Task: estimate the rVV10 result for SnGe3TeSe3 in Pm (+1.6% biaxial strain in the (001) plane).
Answer: volume 27.9 Å³ per atom